Simulation summary

Within ωB97M-V/SMD//B3LYP-D4, the aqueous oxidation of the Si-H bond of Si(SiH3)(NH2)(OH)-H (a cluster model of silicon with nitrogen) by HO2⁻ (3 further explicit waters, etchant at 1 mol/L, multistep oxidation) (remark: this method missed its lab check) is found to have a reactant complex (RC) electronic energy relative to infinitely separated reactants of -60.2 kJ/mol, an electronic energy of the first transition state (Si-O bond formation) relative to the separated reactants of -43.7 kJ/mol, an adduct-intermediate electronic energy measured from the reactants at infinite separation of -67.1 kJ/mol and a product complex (PC) electronic energy relative to infinitely separated reactants of -511.9 kJ/mol. Within r2SCAN, a-InGaZnO (In:Ga:Zn = 2:2:1) with one O atom replaced by N (mean over sites, Fermi level at the conduction band minimum, against ½N2 and ½O2) (remark: a learned potential made the glass; not checked against measurements, and a related check on crystals missed; a single hole may be bound too weakly) is found to have an E_f (q = 0) of 4.63 eV. A complex of Si-site Al and an O interstitial in β-Si3N4 (P63/m) (charge 0, spin 1/2, about C1 symmetry, nucleus: Si with 4 N at 1.70 to 1.78 Å, 2.43 Å from the atom with the most spin) was studied in PBEsol on HSE06 geometries, where its spin density integrated over the atom's Voronoi cell equals 0.002 electrons. Within LDA on r2SCAN+rVV10 geometries, a substrate-free (010) film of beta-Ga2O3 (C2/m) made up of 10 cationic layers (indexed on a 12.2 × 3.0 × 5.8 Å cell, with 10 H2O taken up on each face per 69 Å² cell) (remark: not checked against measurements; some molecules are loosely bound and turn easily; sensitive to the arrangement of H) is found to have a magnitude of the vacuum potential step across the slab of 0.00 eV. Within scalar-relativistic r2SCAN, a pair of neutral Li and S atoms in vacuum (lowest electronic state found, relative to the separate atoms) (remark: not checked against measurements) is found to have a two-body interaction energy at 0.05 Å separation of 9862.6 eV, a two-body interaction energy at 0.07 Å separation of 6307.6 eV, a two-body interaction energy at 0.1 Å separation of 3763.9 eV, a two-body interaction energy at 0.125 Å separation of 2651.5 eV, a two-body interaction energy at 0.15 Å separation of 1962.5 eV and a two-body interaction energy at 0.2 Å separation of 1198.0 eV. the process e⁻ + Ge(SiH3)3 → Ge(SiH3)2 + SiH3⁻ (dissociative attachment, gas phase) was studied in ωB97M-V//ωB97X-D3(BJ) (remark: not checked against measurements), where its Eth (thermochemical, 0 K) equals 0.86 eV. Within r2SCAN ΔSCF on r2SCAN+rVV10 geometries, a C atom (bonded to 3 H and N; one of 4 alike) of intact adsorbed Zr(NEtMe)4 on surface-hydroxylated (0001) α-Al2O3 (areal density of bridging OH = 15.3 nm⁻²) (coverage 0.73 per nm²) (remark: its lab check passed, but had no case like this) is found to have a C 1s core-electron binding energy (CEBE) from the adsorbate-free substrate's vacuum level on a scale anchored to one measured line of 289.71 eV. epitaxial Co strained to the in-plane lattice of V(100) was studied in r2SCAN+rVV10, where its pseudomorphic biaxial strain against a bcc (100) layer at unchanged atomic volume (positive if stretched) equals 7.7 %. An O atom (in MoO2; bonded to Mo, and to 2 Mo of the surface) of the adsorbed product of the step MoO2Cl* → MoO2* + Cl* (earlier: MoO2Cl2 dissociates at its bond to Cl) on pristine molybdenum (110) substrate (coverage 0.89 per nm²) was studied in r2SCAN ΔSCF on r2SCAN+rVV10 geometries (remark: not checked against measurements; the product may have lower forms), where its O 1s binding energy shift relative to O bonded to Mo in gas-phase MoO2Cl2 (work function of the adsorbate-free surface added) equals -3.55 eV, its O 1s CLS in the initial-state approximation, relative to O bonded to Mo in gas-phase MoO2Cl2, after addition of the adsorbate-free slab's work function equals -0.50 eV and its final-state contribution to the O 1s core-level shift relative to O bonded to Mo in gas-phase MoO2Cl2, with the work function of the adsorbate-free surface added equals -3.05 eV. the aqueous cleavage of the Si-F bond of Si(OH)3-F by H3PO4 (3 further explicit waters, etchant at 1 mol/L, associative path) was studied in ωB97M-V/C-PCM//B3LYP-D4 (remark: this method missed its lab check; the change with temperature is unreliable), where its lg(k/s⁻¹) per bond from Eyring theory at 80 °C and c(etchant) = 1 mol/L equals 0.5 and its lg(k/s⁻¹) per bond from Eyring theory at 160 °C and c(etchant) = 1 mol/L equals 0.6. gaseous CoCl2Br (name: bromodichlorocobalt) was studied in ωB97X-D3(BJ), where its distance from the cobalt centre to a ligand chlorine atom equals 2.084 angstrom, its d(Co–Br) equals 2.222 angstrom, its bromine–cobalt–chlorine angle equals 119 degrees and its chlorine–cobalt–chlorine angle equals 121 degrees. Within HSE06 on r2SCAN geometries, an O atom (bonded to 2 In, 1 Ga and 1 Zn; 3.21 Å from the defect) at an O vacancy (charge 0; the missing O was bonded to 1 Ga and 3 Zn; nearest metals Zn at 1.7 Å, Zn at 1.8 Å, Ga at 1.8 Å, Zn at 2.6 Å and In at 3.4 Å) in amorphous InGaZnO4 (remark: such values missed their lab check; a learned potential made the glass) is found to have a ¹⁷O quadrupolar coupling constant C_Q of -3.03 MHz.